Computed values

Calculations on Zr₄NbN₄ (I4/m, #87) with PBEsol+DMFT yield a largest lasting moment of a d shell in the paramagnet of 0.125 μB, a largest instantaneous moment of a d shell of 1.663 μB and a mass enhancement of the quasiparticles of 1.052.
With HSE12s, we obtain for a RuCu₂Al₃(110) slab (P4/mmm, #123) (12.8 Å thick layer) a work function of 4.68 eV.
With rev-vdW-DF2, we obtain for an I_{Te} center (site 2 of 5) in La₄SbTe₇ (P-4m2, #115) (1 of 14 replaced) a density of states within about 0.4 eV of the Fermi level of 0.214 states/eV per atom.
With GGA-PBEsol, we obtain for Sr₃Cu₂In₄ (C2/m, #12) a lowest optical phonon at the zone centre (negative if imaginary) of 42.55 cm⁻¹.
With HSE06 hybrid DFT, we obtain for a Fe₆Co₅Ni(10-10) slab (P-3m1, #164) (6.9 Å thick layer) (remark: doubtful: the result may have an error that comes from the set-up or the analysis) a largest spin moment on one atom of 3.384 μB.
Calculations on AgCuGa₄ (P4/mmm, #123) with TM yield a density of states within about 0.4 eV of the Fermi level of 0.306 states/eV per atom.
Calculations on a MnRhNiAl(110) slab (F-43m, #216) (8.3 Å thick layer) with vdW-DF-cx (remark: doubtful: it includes the strain energy of another functional's geometry) yield a surface energy of 2.29 J/m2.
Calculations on Sr₂Ca₂MgIn₃ (R3m, #160) with DFT-LDA yield a density of states within about 0.4 eV of the Fermi level of 0.574 states/eV per atom.
With rVV10, we obtain for 1T-titanium disulfide (P-3m1, #164) a density of states within about 0.4 eV of the Fermi level of 0.254 states/eV per atom.
Calculations on cubic titanium hydride with r2SCAN meta-GGA yield a mean Fermi velocity of 1.972 10⁵ m/s.
Calculations on an Ag_{Zr} center in t-zirconia (12.5% Ag substitution) with evGW0@r2SCAN yield a calculated widest gap near the Fermi level of 2.962 eV and a calculated gap between filled and empty levels of 1.418 eV. As measured, undoped ZrO2 (tetragonal, P42/nmc) has a band gap of 5.8 eV.
Calculations on a MnNi₃Ga₂(11-20) slab (P-3m1, #164) (8.1 Å thick layer) with GGA-PBEsol yield a surface energy of 1.69 J/m2.
With HSE06 hybrid DFT, we obtain for a BeGeN₂(010) slab (Pna2₁, #33) (5.9 Å thick layer) an electron affinity of 2.97 eV.
Calculations on Ti₃CN₂ (Cmcm, #63) with N12 (remark: doubtful: it includes the strain energy of another functional's geometry) yield a formation energy of -1.39 eV/atom.
Calculations on a S_{Sb} center (8-fold site) in RbSb (P2₁/c, #14) (1 of 16 replaced) with GGA-PBEsol (remark: doubtful) yield a calculated widest gap near the Fermi level of 0.341 eV. When undoped RbSb (phase not stated) is measured, the band gap is 0.88 eV.
Calculations on an Au₂GaSb(110) slab (I-42d, #122) (8.0 Å thick layer) with GGA-PBEsol yield a density of states within about 0.2 eV of the Fermi level of 0.454 states/eV per atom.
With r2SCAN meta-GGA, we obtain for a FePt₂(001) slab (I4₁/amd, #141) (11.5 Å thick layer) a work function of 5.17 eV.
Calculations on a (100) film of KNa2VO4 (about 14 Å thick (on the ordered crystal's own axes), with Se for the outermost O) with DFT-LDA yield an ionization potential of 6.27 eV.
Calculations on Nb₂VW (Fm-3m, #225) with PET-OMat-S (machine-learned potential) yield a bulk modulus of 192 GPa.
With r2SCAN meta-GGA, we obtain for a (110) thin film of Fe₄IrAl₅ (ca. 8 Å thick, outermost aluminum exchanged for gallium) (remark: doubtful) a work function of 4.56 eV.
With SevenNet-l3i5 (machine-learned potential), we obtain for a Zr₈N₃O₂(110) slab (C2/m, #12) (16.5 Å thick layer) a surface energy of 0.62 J/m2.
Calculations on Te substituting for Se (next to 1 Ti and 2 W) in W2TiMoSe8 (Pmm2) (1 in 16) with optB88-vdW (remark: doubtful: the average over energy may be far from the value at the Fermi level itself, and can even change the other way) yield a density of states within about 0.4 eV of the Fermi level of 0.332 states/eV per atom.
Calculations on a Sn_{Si}× center (4-fold site) in Sn₃GeSi₂N₈ (R3m, #160) (28-atom supercell, referenced to the pure elements) with HSE06 hybrid DFT (remark: doubtful: it includes the strain energy of another functional's geometry) yield a formation energy of 2.08 eV.
With rMS-RPBEl, we obtain for a V_{Mg}× center (next to 2 Al, 6 Ga and 4 Mg) in Mg₆Ga₅Al (Immm, #71) (supercell size: 36 atoms) a density of states within about 0.4 eV of the Fermi level of 0.358 states/eV per atom.
Calculations on a Mg₂Cd₃S₅(100) slab (I-4m2, #119) (4.1 Å thick layer) with SOGGA (remark: doubtful: it includes the strain energy of another functional's geometry) yield a surface energy of 0.43 J/m2.
With GGA-PBEsol, we obtain for a Ga₃As₂Sb(110) slab (Cmc2₁, #36) (4.0 Å thick layer) a calculated band gap of 1.68 eV.
With r2SCAN meta-GGA, we obtain for a Nb_{W} center in WCrFe (Imma, #74) (1 of 12 replaced) a lattice constant a of 4.630 Å, a lattice constant b of 4.856 Å, a lattice constant c of 6.599 Å, a mean distance from the doped site to its 16 nearest neighbours of 2.814 Å and a change in volume per atom of 0.524 %.
With HSE06 hybrid DFT, we obtain for a Pt₅Ni(10-10) slab (P-62m, #189) (4.1 Å thick layer) a calculated band gap of 0.00 eV.
With r2SCAN meta-GGA, we obtain for the (001) surface plane of BiInO₃ (bismuth indate) (Pnma, #62) (8.4 Å thick layer) a surface energy of 0.87 J/m2.
With HSE06 hybrid DFT, we obtain for antiperovskite Sr3SnO (Pm-3m) a formation energy of -1.58 eV/atom.
Calculations on a TbRu₂P₂(100) slab (I4/mmm, #139) (6.0 Å thick layer) with GGA-PBEsol yield a density of states within about 0.2 eV of the Fermi level of 1.774 states/eV per atom, a spin polarisation near the Fermi level of -67.91 % and a largest spin moment on one atom of 5.883 μB.
Calculations on a Nb_{Co}× center in NbCoAl₅ (P4/mmm, #123) (supercell size: 28 atoms) with r2SCAN meta-GGA yield a mean outward shift of the defect site's first shell of neighbours of 0.105 Å and a largest shift of a host atom of 0.106 Å.